{"formula": "a-SiO2 with an OH site density of 4.1 sites/nm²", "case": "reaction OH* + iPrOH → OiPr* + H2O (iPrOH = isopropanol), 1.45 nm² supercell, gas pressure 10 Pa", "xc": "transition-state theory on ωB97M-V//r2SCAN+rVV10", "remark": "r2SCAN+rVV10 missed its lab check on sticking probabilities; one patch of a glass that a learned potential made; the slab has a lower form", "log₁₀ of the net reaction rate per surface site (s⁻¹) at 150 °C, side reactions ignored": -6.9, "log₁₀ of the net reaction rate per surface site (s⁻¹) at 250 °C, side reactions ignored": -5.9, "log₁₀ of the net reaction rate per surface site (s⁻¹) at 350 °C, side reactions ignored": -5.1, "log₁₀ of the net reaction rate per surface site (s⁻¹) at 450 °C, side reactions ignored": -4.6}